## orthorhombic Mn2Fe4As3 (space group Amm2, orthorhombic)
DFT (PBE) results
net magnetic moment: 1.28 μB/atom